Simulation summary

Calculations on rhombohedral Cd4ZnS5 [R3m] (300 K) with DFT-r2SCAN yield a lattice thermal conductivity (a) of 7.7 W/(m K), a lattice thermal conductivity (b) of 7.7 W/(m K) and a lattice thermal conductivity (c) of 6.6 W/(m K).

Calculations on MgNiO3 [R-3] (at 600 K) with r2SCAN+U yield a lattice thermal conductivity (a) of 12 W/(m K), a lattice thermal conductivity (b) of 12 W/(m K) and a lattice thermal conductivity (c) of 8.6 W/(m K).

With DFT-r2SCAN, we obtain for Mg2ScNbO6 [R3] (at 300 K) a lattice thermal conductivity of 8.8 W/(m K), an isotopically pure lattice thermal conductivity of 8.8 W/(m K), a lattice thermal conductivity in 100 nm grains of 5.5 W/(m K), a lattice thermal diffusivity of 3.1 mm²/s, an isochoric heat capacity of 2.83 MJ/(m³ K) and a heat capacity weighted anharmonic linewidth percent of frequency of 1.6.

Calculations on TaPtGa [F-43m] (at 300 K) with DFT-r2SCAN yield a lattice thermal conductivity of 29 W/(m K), an isotopically pure lattice thermal conductivity of 30 W/(m K), a lattice thermal conductivity in 100 nm grains of 15 W/(m K), a lattice thermal diffusivity of 14 mm²/s, an isochoric heat capacity of 2.17 MJ/(m³ K) and a heat capacity weighted anharmonic linewidth percent of frequency of 0.26.

With DFT-r2SCAN, we obtain for trigonal CaTiTeO6 [P312] (300 K) a lattice thermal conductivity (a) of 8.4 W/(m K), a lattice thermal conductivity (b) of 8.4 W/(m K) and a lattice thermal conductivity (c) of 4.5 W/(m K).

Calculations on tetragonal Ca2MgBiN [P4/mmm] (300 K) with DFT-r2SCAN (remark: metallic, and in good metals electrons carry most of the heat; the lattice part leaves out scattering by electrons, so may be too high) yield a lattice thermal conductivity (a) of 4.8 W/(m K), a lattice thermal conductivity (b) of 4.8 W/(m K) and a lattice thermal conductivity (c) of 5.7 W/(m K).

With r2SCAN+rVV10, we obtain for rhombohedral TlLuTe2 [R-3m] (300 K) a lattice thermal conductivity (a) of 1.4 W/(m K), a lattice thermal conductivity (b) of 1.4 W/(m K) and a lattice thermal conductivity (c) of 1.2 W/(m K).

Calculations on monoclinic Mg2Pd3O8 [C2/m] (300 K) with DFT-r2SCAN yield a lattice thermal conductivity (a) of 14 W/(m K), a lattice thermal conductivity (b) of 35 W/(m K) and a lattice thermal conductivity (c) of 40 W/(m K).

With r2SCAN+rVV10, we obtain for monoclinic NiGeSe3 [C2/m] (600 K) a lattice thermal conductivity (a) of 0.51 W/(m K), a lattice thermal conductivity (b) of 9.1 W/(m K) and a lattice thermal conductivity (c) of 0.50 W/(m K).

With DFT-r2SCAN, we obtain for trigonal CaGeSeO6 [P312] (300 K) a lattice thermal conductivity (a) of 17 W/(m K), a lattice thermal conductivity (b) of 17 W/(m K) and a lattice thermal conductivity (c) of 6.9 W/(m K).

Calculations on monoclinic Cu4PtO5 [P2/m] (300 K) with DFT-r2SCAN yield a lattice thermal conductivity of 32 W/(m K), an isotopically pure lattice thermal conductivity of 33 W/(m K), a lattice thermal conductivity in 100 nm grains of 16 W/(m K), a lattice thermal diffusivity of 11 mm²/s, an isochoric heat capacity of 2.91 MJ/(m³ K) and a heat capacity weighted anharmonic linewidth percent of frequency of 0.80.

With DFT-r2SCAN, we obtain for RbSmO2 [R-3m] (at 300 K) a lattice thermal conductivity of 6.3 W/(m K), an isotopically pure lattice thermal conductivity of 6.5 W/(m K), a lattice thermal conductivity in 100 nm grains of 4.9 W/(m K), a lattice thermal diffusivity of 3.1 mm²/s, an isochoric heat capacity of 2.02 MJ/(m³ K) and a heat capacity weighted anharmonic linewidth percent of frequency of 2.2.